Compound; Case; Theory; Remark; Interfacial separation (outermost film cations to first electrode plane) [Å]; First-layer buckling of the electrode [Å]; QTAIM charge per unit area on the closer half of the electrode [e/nm²]; Mean Bader charge on the outermost oxygen atoms of the film [e]; Largest outward offset of the film's O from its terminal cation layer [Å]
ferroelectric o-phase (Pca21) HfO2 (111) layer between two grounded Ru (0001) contacts; 6 cation planes thick, hcp Ru strained to fit the film, abrupt single-domain model, polarization counted from cubic fluorite, with 1/2 H added for each outermost cation at its top interface, polarized away from the top interface, at the interface that the polarization points toward; r2SCAN+rVV10; not checked against measurements; 2.80; 0.16; -0.76; -1.27; 0.79